compound	space group	system	functional	remark	surface energy σ [J/m²]
CrIr	P4/mmm	(101) face, 8.6 Å thick	vdW-DF	doubtful: it includes the strain energy of another functional's geometry	2.37
strontium trisulfide	Aea2	(100) face, 16.9 Å thick	DFT-PBEsol	-	0.32
WCr	P4/nmm	(001) face, 12.0 Å thick	HSE12s	doubtful: it includes the strain energy of another functional's geometry	4.43
Mg2ZnSi	Amm2	(010) face, 5.8 Å thick	hybrid DFT (HSE06)	doubtful: it includes the strain energy of another functional's geometry	0.95
TlCdSb	Pnma	(010) face, 9.9 Å thick	rMS-RPBEl	doubtful: it includes the strain energy of another functional's geometry	0.23
ordered In0.6Ga0.4P0.2Sb0.8	Imm2	(100) face, 8.8 Å thick	DFT-PBEsol	-	0.44
CuIn2PSe2	I-4m2	(100) face, 8.2 Å thick	SevenNet-0 (machine-learned potential)	-	0.40
Rh2Co5	R-3m	(11-20) surface, 6.4 Å film	DFT (r2SCAN)	-	2.35